{"compound": "monoclinic Pt2Ir6B8I", "space_group": "No. 12", "method": "r²SCAN", "net magnetic moment μ [μ_B/atom]": 0.00}